First-principles data

When an O atom (bonded to 1 In and 3 Zn; 2.75 Å from the defect) at an O vacancy holding two H (charge +2; as one H on metal and a hydroxyl; the missing O was bonded to 3 In and 1 Zn; nearest metals Zn at 1.7 Å, In at 2.0 Å, In at 2.6 Å, In at 3.0 Å and In at 3.6 Å) in amorphous In-Zn-O with In:Zn = 1:3 is calculated with LAK on r2SCAN geometries (remark: such values missed their lab check; a learned potential made the glass), the quadrupole coupling C_Q of ¹⁷O is 3.36 MHz.
When an Ir_Al center in GaAl7N8 (space group Cm, #8) (ordered-alloy cell, site 4b, N coordination number 4, mean interatomic distance to these N atoms 1.89 Å) is calculated with DD-RSH-CAM (remark: spin-orbit coupling matters here, and is left out; less sure for a partly filled d or f shell), the transition level above valence band (-1/-2) is 5.10 eV, the transition level below conduction band (-1/-2) is 0.88 eV, the transition level above valence band (-2/-3) is 5.64 eV and the transition level below conduction band (-2/-3) is 0.35 eV.
We ran r2SCAN+rVV10 on dual cation-doped m-HfO2 (P21/c) with Al on 6.25% and Gd on 6.25% of cation sites and charge-compensating vacancies on 3.12% of O sites (fully relaxed, single Hf28Al2Gd2O62 SQS) and found that its effective coordination number of Al is 5.1, its mean bond length of Al is 1.915 Å, its effective coordination number of Hf is 6.4, its mean bond length of Hf is 2.111 Å, its effective coordination number of Gd is 6.5 and its mean bond length of Gd is 2.311 Å.
When interstitial H in amorphous Sn-Zn oxide (Sn:Zn = 1:1) (155-atom sample no. 1, Fermi level at the conduction band minimum, against ½H2) is calculated with HISS (remark: a learned potential made the glass; the activation energy is too high, to judge by measurements on In-Ga-Zn oxides), the lowest formation energy plus long-range migration barrier (charge +1) is 0.49 eV.
We ran HSE06 on oxygen interstitial near the heterointerface of an amorphous Al2O3 film on amorphous In3GaZn2O8 (interface 1, 2.3 Å deep in a-Al2O3, charge +2 bonded to 2 O, charge -2 bonded to 1 Al + 1 In + 1 Zn) (remark: one site in one model; a metastable level; its depth differs with its charge; this method missed its lab check; includes rebonding) and found that its vertical level above valence band of amorphous In3GaZn2O8 (charge -2 to -1) is 0.45 eV, its relaxation energy after the vertical transition (charge -2 to -1) is 1.40 eV and its mass-weighted displacement ΔQ between the charge states (-1/-2) is 13.3 amu^½ Å.
When a surface Ti atom (bonded to H and 7 Si, and to Si of the adsorbate; level with the adsorbate-free surface's top heavy atom) beside intact adsorbed SiH2(NHtBu)2 on TiSi2(001) (Strukturbericht C54, clean surface) (coverage = 0.64/nm2) is calculated with PBEsol ΔSCF on r2SCAN+rVV10 geometries (remark: its lab check passed, but had no case like this; the thin slab distorts; the surface is metastable, as it has a lower form; its calibration, in a metal, may not carry over; at best metastable, as a reacted form is lower), the core-level Ti 2p3/2 binding energy (from the Fermi level, calibrated to one measured line) is 453.81 eV.
We ran r2SCAN on an O atom (bonded to 3 Ga; to 4 Ga without the defect; 2.77 Å from the defect) at an O vacancy (charge +2; the missing O was bonded to 3 Ga; nearest metals Ga at 2.6 Å, Ga at 2.7 Å, Ga at 2.8 Å, Ga at 3.0 Å and Ga at 3.4 Å) in amorphous Ga-Zn oxide (Ga:Zn = 5:1) (remark: not checked against measurements; a learned potential made the glass; without the cell's charged background, about 0.2 eV higher per unit of positive charge; with the core hole its sign may differ) and found that its initial-state O 1s binding-energy shift (relative to its element's mean in the defect-free film) is 0.37 eV and its initial-state O 1s binding-energy shift (relative to the same atom without the defect) is -0.47 eV.
When molybdenum diffusing by the vacancy mechanism in Ru2Al3 (space group I4/mmm, #139) (substituting for Al, as a complex with a vacant Al site) is calculated with r2SCAN (remark: not checked against measurements; activation energies built on it missed their lab check), the migration barrier (within the (001) plane) is 1.18 eV, the upper bound on the migration barrier (in all three dimensions) is 3.99 eV and the top of the highest hop in which the guest moves (above the lowest guest-vacancy pair) is 1.18 eV.
When the reaction Sn(tfac)* + 3 F* → Sn vacancy + SnF3(tfac)(g) (tfac = trifluoroacetylacetonate) at a top Sn atom (originally bonded to 6 F) on SnF4(001) (1.65 nm² cell) is calculated with HSE06-D3(BJ)//r2SCAN+rVV10 (remark: not checked against measurements), the desorption energy of the etch product is 3.93 eV.
We ran HSE06 on r2SCAN geometries on a Zn atom (bonded to 4 O; 3.84 Å from the defect) (the higher in coupling of 2 such) at an O vacancy holding one H (charge -1; as H on metal; the missing O was bonded to 1 Ga and 2 Zn; nearest metals Ga at 1.5 Å, Zn at 1.5 Å, Zn at 1.9 Å, Zn at 3.1 Å and Zn at 3.2 Å) in amorphous Ga-Zn-O with Ga:Zn = 1:5 (remark: such values missed their lab check; a learned potential made the glass; it may ionize in a larger cell; metals trap two of the electrons, and in HSE06 such forms are almost never as stable as charge +1) and found that its quadrupole coupling C_Q of ⁶⁷Zn is 32.2 MHz.
We ran HSE06 on r2SCAN+rVV10 geometries on tantalum- and lithium-doped TiO2 anatase (3 Ta and 1 Li in place of titanium in 16 formula units) (Pmm2 symmetry, lowest in energy of the configurations tested, relaxed at zero stress) (remark: not checked against measurements) and found that its calculated band gap is 3.67 eV.
We ran PBEsol on HSE06 geometries on a Cr_Ga center in zinc-blende GaAs (charge -1, spin 2, about Cs symmetry, nucleus: Cr with 4 As at 2.48 to 2.51 Å, part of the defect and with the most spin) (remark: transition-metal guests' couplings missed their lab check; the orbital term is left out, and may be large) and found that its isotropic ⁵³Cr hyperfine coupling a is 11.3 MHz and its axial ⁵³Cr hyperfine coupling b (A∥ = a + 2b) is -2.66 MHz.
When the Mo/o-ZrO2/Mo stack in short circuit ((001)-oriented Pca2_1 film, (110)-oriented metal) (8 cation planes thick, bcc Mo strained to fit the film, abrupt single-domain model, polarization counted from cubic fluorite, with 1/2 N added for each outermost cation at its top interface, polarized away from the top interface) is calculated with PBEsol on r2SCAN+rVV10 geometries (remark: not checked against measurements; includes any change in the interface's reconstruction), the energy change from the stoichiometric interface (relative to N2 at 0 K, uncorrected) is -1.99 eV per N added.
We ran HSE06 ΔSCF on r2SCAN geometries on a Ga atom (neighbours O at 1.83, 1.88 and 1.94 Å; H at 1.56 Å; nearest metal Zn at 3.02 Å; 1.56 Å from the defect) at an O vacancy with one H 2.7 Å away (charge -1; as H on metal; the missing O was bonded to 1 Ga and 2 Zn; the metals nearest to the vacant site are Ga at 1.4 Å, Zn at 1.8 Å, Ga at 2.9 Å, Zn at 3.4 Å and Ga at 3.7 Å) in reduced-density amorphous InGaZnO4 (ρ = 5.53 g cm⁻³) (remark: not checked against measurements; a learned potential made the glass; metals trap two of the electrons, and in HSE06 such forms are almost never as stable as charge +1; without the cell's charged background, about 0.2 eV higher per unit of positive charge) and found that its core-level Ga 2p binding-energy shift (relative to its element's mean in the defect-free film) is -0.15 eV.
When Co interstitial in a-As2Se3 (+1 charge state, average over supercells) is calculated with HSE06 on r2SCAN geometries (remark: the same calculation in r2SCAN missed its lab check; a learned potential made the glass; the guest binds to a flaw of the glass in some cells; an electronic state is unsure; a lower path may be missing), the barrier to migrate 10 Å from its lowest site is 1.31 eV.
We ran r2SCAN+rVV10 on a C atom (in C4H9O2Sb; bonded to 3 H and C; one of 2 alike) of the adsorbed product of the step O-Sb(OEt)2* + H → O-Sb(OEt)(OCHMe)* + H2 (earlier: Sb(OEt)3 binds at O-H and loses OEt as EtOH) on α-cristobalite SiO2(101) with 4.9 single silanols per nm² (coverage 0.61 per nm²) (remark: the product may have lower forms) and found that its shortest bond length C-H is 1.09 Å, its longest bond length C-H is 1.10 Å, its bond length C-C is 1.48 Å and its height above the adsorbate-free surface's top heavy atom is 2.2 Å.
We ran LAK on r2SCAN geometries on MgZnO2 (Pmc2₁) containing 6.6×10²⁰ cm⁻³ In dopants on Mg sites (In occupancy of 3.12% of the Mg sites) (ordered alloy, periodic dopants in charge state q = 0, undoped lattice parameters from r2SCAN, w/o SOC) (remark: not checked against measurements) and found that its calculated band gap of the undoped host is 2.854 eV.
We ran transition-state theory on PBEsol on a single Hf adatom at a B step (with a triangular microfacet) of Pd(111) (remark: the same calculation in r2SCAN+rVV10 missed its lab check on barriers; the adatom is metastable, as it's lower once it enters or rearranges the surface; the program warned about an electronic state; the prefactor is assumed, and may be tenfold off; only a scale, as the barrier is under 3 kT) and found that its rate per path of descending the step by exchange (25 °C) is 1.5e+12 s⁻¹, its rate per path of descending the step by exchange (100 °C) is 1.7e+12 s⁻¹, its rate per path of descending the step by exchange (250 °C) is 1.8e+12 s⁻¹ and its rate per path of descending the step by exchange (400 °C) is 1.9e+12 s⁻¹.
We ran r2SCAN on rhodium at the Σ3 (111)[1-10] symmetric tilt grain boundary in fcc copper (solute on the Cu site 2.1 Å away from the interface plane, boundary area of 0.66 nm² per solute atom) (remark: this method missed its lab check) and found that its segregation energy from a substitutional site in bulk Cu (negative if bound) is 0.04 eV.
We ran r2SCAN on r2SCAN+rVV10 geometries on a Ti atom (bonded to 4 Cl, and to O of the surface) of intact adsorbed TiCl4 on clean (001)-oriented monoclinic HfO2 surface (coverage = 0.95/nm2) (remark: the surface is metastable, as it has a lower form; at best metastable, as a reacted form is lower) and found that its Bader charge of Ti (ground state) is 2.06 e.
We ran r2SCAN with a full core hole on an O atom (of a hydroxyl; neighbours Ga at 1.88 Å (which has 4 O), Ga at 1.91 Å (5 O); H at 0.984 Å; 0.98 Å from the defect) at interstitial H (charge +1; as a hydroxyl; nearest metals Ga at 2.6 Å, Ga at 2.6 Å, Ga at 2.7 Å, Ga at 3.1 Å and In at 3.3 Å) in amorphous In-Ga-O with In:Ga = 1:2 (remark: such values missed their lab check; a learned potential made the glass; includes a lasting rearrangement of the glass) and found that its shift of the onset of the O K-edge absorption (relative to the same atom without the defect) is 1.73 eV and its shift of the centroid of the O K-edge absorption (relative to the same atom without the defect) is 1.18 eV.
When ZrO2 (space group P21/c, #14) (tensile loading ∥ [100], lateral and shear stresses relaxed, baddeleyite structure, a < b < c, monoclinic angle β = 99°) is calculated with PBEsol, the true tensile stress (at 1% tensile strain) is 2.06 GPa, the true tensile stress (at 2.5% tensile strain) is 5.38 GPa, the true tensile stress (at 5% tensile strain) is 11.0 GPa, the true tensile stress (at 7.5% tensile strain) is 16.5 GPa, the true tensile stress (at 10% tensile strain) is 21.4 GPa and the true tensile stress (at 12.5% tensile strain) is 25.5 GPa.
When a Sb_Ni center in NiSi (space group Pnma, #62) (chemical-potential range limited by precipitation of the pure elements or by vacancies forming spontaneously, without other compounds as competing phases) is calculated with optB86b-vdW on r2SCAN geometries (remark: not checked against measurements), the solution energy (Ni-rich, Sb from bulk Sb) is 4.94 eV and the solution energy (Si-rich, Sb from bulk Sb) is 3.96 eV.
When a surface Si atom (bonded to O and 2 Si, and to O of the adsorbate; 1.5 Å below the adsorbate-free surface's top heavy atom) beside reacted SO2 (inserted into a surface Si-Si bond) on (2×1)-reconstructed Si(100) surface with one Si–OH and one Si–H per dimer, all Si–OH on the same side of the row (coverage = 0.85/nm2) is calculated with PBEsol ΔSCF on r2SCAN+rVV10 geometries (remark: its lab check passed, but had no case like this; the surface is metastable, as it has a lower form; other products may be lower), the core-level Si 2p3/2 binding energy (from the vacuum level of the adsorbate-free surface, calibrated to one measured line) is 105.29 eV and the core-level Si 2p3/2 binding-energy shift (relative to the substrate's own line) is 1.58 eV.
When the (Ti_Hf + H_i) complex in HfZrO4 (space group Pc, #7) (polar orthorhombic phase, Hf and Zr in alternate (001) planes, charge -2, spin 1/2, about C1 symmetry, nucleus: Hf with 1 H at 1.98 Å and 7 O at 2.06 to 2.49 Å, 3.61 Å from the atom with the most spin) is calculated with PBEsol on HSE06 geometries, the net spin on the atom (in its Voronoi cell) is 0.003 electrons.
We ran binary-encounter-Bethe (BEB) theory on G0W0 levels//ωB97X-D3(BJ) on gaseous WEtCl5 (name: pentachloro(ethyl)tungsten) (remark: not checked against measurements) and found that its electron-impact ionization rate coefficient (Maxwellian electrons, kT = 2 eV) is 5.9e-16 m³/s, its electron-impact ionization rate coefficient (Maxwellian electrons, kT = 3 eV) is 5.5e-15 m³/s, its electron-impact ionization rate coefficient (Maxwellian electrons, kT = 5 eV) is 3.9e-14 m³/s and its electron-impact ionization rate coefficient (Maxwellian electrons, kT = 10 eV) is 2e-13 m³/s.
When the (Be_Si + Ti_Si) complex in 4H-SiC (4H polytype, charge -1, spin 1/2, on the hexagonal site of Si and the quasi-cubic site of Si, about C1 symmetry, nucleus: Ti with 4 C at 1.95 to 2.06 Å, part of the defect, 4.42 Å from the atom with the most spin) is calculated with HSE06 (remark: transition-metal guests' couplings missed their lab check), the principal ⁴⁷Ti hyperfine value (smallest in size) is 0.38 MHz, the principal ⁴⁷Ti hyperfine value (middle in size) is 0.45 MHz, the principal ⁴⁷Ti hyperfine value (largest in size) is -1.15 MHz and the core-polarization part of the isotropic ⁴⁷Ti hyperfine coupling is 0.71 MHz.
When a Mg_i center in wurtzite ZnO (N_defect = 1e20 cm^-3, charge state +2, free-carrier scattering omitted) is calculated with HSE06 (partly with r2SCAN force constants) + T-matrix and Boltzmann transport (remark: the same calculation in r2SCAN missed its lab check on dopants that give free carriers; the defect's scattering is probably a little low; rough, as an atom is too loosely held to be harmonic), the mean phonon-defect scattering rate (1.5 THz) is 5.2 ns⁻¹, the mean phonon-defect scattering rate (2 THz) is 11 ns⁻¹, the mean phonon-defect scattering rate (3 THz) is 98 ns⁻¹ and the mean phonon-defect scattering rate (4 THz) is 110 ns⁻¹.
When an O atom (bonded to 1 H at 1.00 Å, 1 Ga at 1.88 Å and 1 In at 2.12 Å; bonded to the added H; 2.5 Å into the amorphous InGa3Zn2O8 from the interface) at a Ga vacancy with added 2 H (charge -1; 2.9 Å into the amorphous InGa3Zn2O8 from the interface) in a stack of a-HfO2-coated a-InGa3Zn2O8 is calculated with HSE06 ΔSCF (remark: atoms' shifts narrowly missed their lab check; one small model of the interface; includes a wider rearrangement of the stack), the core-level O 1s binding-energy shift (relative to the mean line inside the amorphous InGa3Zn2O8 without the defect) is 0.81 eV.
We ran r2SCAN on an extra C atom in amorphous Ru72B28 (mean over cells) (remark: not checked against measurements; a site's energy may be too low, if the glass itself settled; a most stable site has a host atom moved to another place, and a lower one may have been missed; a learned potential made the glass) and found that its zero-point correction to the activation energy of diffusion is -0.02 eV.
When the reaction AlH(CH3)2* → AlH(CH3)* + CH3* on Al/Sc-terminated Al3Sc(111) precovered with 4.3 N(CH3)2 per nm² (1.16 nm² cell) is calculated with r2SCAN+rVV10//rev-vdW-DF2 (remark: the same calculation in rev-vdW-DF2 missed its lab check on clean surfaces' barriers; the barrier may be far too high, as the path may not begin at the reactant's lowest pose; the surface itself rearranges), the activation barrier from the adsorbed reactant is 1.40 eV and the energy of the transition state relative to the gas-phase reactant is -0.26 eV.
When an O atom (bonded to 3 In at 2.05 to 2.14 Å) in amorphous In2O3 (a-In2O3) (non-defective cell, melt-quench realization 6) is calculated with LAK on r2SCAN geometries (remark: such values missed their lab check; a learned potential made the glass), the quadrupole coupling C_Q of ¹⁷O is 3.76 MHz.